First-principles data

We ran rev-vdW-DF2 on the band of the bend of OH bonded to Si (mixed with the Si-O stretch of OH bonded to Si; the higher in wavenumber of 2 such; one mode per cell) at the reacting site after the step O-H* + HfCl4 → O-HfCl3* + HCl on α-cristobalite SiO2(101) with 4.9 single silanols per nm² (1.6 nm² cell) (remark: not checked against measurements; the product may have lower forms) and found that its per-cell infrared absorption intensity for light polarized normal to the surface is 48 km/mol.